{"compound": "Ti4Al3", "space_group": "P6/mmm", "system": "+1.5% shear strain between [1-100] and [0001]", "method": "DFT-r2SCAN", "remark": "without LO-TO splitting", "maximum zone-center phonon frequency (no LO-TO splitting) [cm-1]": 502}
{"compound": "PdNiAuSn", "space_group": "I-4m2", "method": "SevenNet-0 (machine-learned potential)", "remark": "without LO-TO splitting", "maximum zone-center phonon frequency (no LO-TO splitting) [cm-1]": 149}
{"compound": "Li4Cu", "space_group": "I4/mmm", "method": "DFT-r2SCAN", "remark": "without LO-TO splitting", "maximum zone-center phonon frequency (no LO-TO splitting) [cm-1]": 350}
{"compound": "Bi4P2S3", "space_group": "P-3m1", "system": "lattice fixed to that of Bi4As2S3", "method": "HSE06+D3", "remark": "without LO-TO splitting", "maximum zone-center phonon frequency (no LO-TO splitting) [cm-1]": 276}